Compound	Space group	Case	Method	Remark	Calculated band gap [eV]	measured
ZrSnGeSiO₈	Imm2	-	HSE06	-	3.80	-
Zr₄N₄Cl₃I	-	nanosheet	r2SCAN	-	2.23	-
SnSeO₄	-	nanosheet	PBE0@PBE	-	5.49	-
TiMoP₂ (010) surface	Imm2	9.8-Å-thick slab	PBEsol	-	0.00	-
Al₄GeO₈ (001) surface	C2/m	22.7-Å-thick slab	PBEsol	-	2.06	-
FeSe2	Pa-3	(001) surface, 5.7 Å film	r2SCAN	doubtful	0.45	bulk FeSe2 (Pnnm): band gap = 0.9 eV
HfZr₂Si₃O₁₂	P2	-	HSE06@PBE	-	6.55	-
NbRh	-	film with its surfaces parallel to the (110) planes, approx. thickness 8 Å, Cu instead of the outermost Rh	PBEsol	-	0.00	-